DFT results

When orthorhombic AlIn2Sc3N6 [Amm2, no. 38] is calculated with PBEsol (remark: without LO-TO splitting), the highest Γ-point phonon frequency is 628 cm-1.